With LAK on r2SCAN geometries, we obtain for c-ZnS:I (F-43m) with I_S on 6.25% of S sites, 1.6×10²¹ cm⁻³ (without spin-orbit coupling, periodic arrangement of neutral dopant atoms, undoped bulk r2SCAN cell dimensions) (remark: not checked against measurements) an energy of the lowest split conduction-band-edge level in the doped crystal relative to the undoped edge of -0.136 eV, an unfolded spectral weight of the lowest component of the split conduction band minimum of 69 %, an energy of the second-lowest split conduction-band-edge level in the doped crystal relative to the undoped edge of 0.506 eV and a spectral weight of the second-lowest level of the split conduction band edge of 30 %.